First-principles data

We ran DD-r2SCANH on CdSc2Se4 (space group P-42m) and found that its calculated band-gap energy is 3.28 eV. We ran HSE06+D3 on SnHfS4 (space group P3m1) (uniaxial strain ε = +4.5% along [1-100]) and found that its lowest optical-branch frequency at the BZ center (negative for an imaginary mode) is 17.18 cm-1.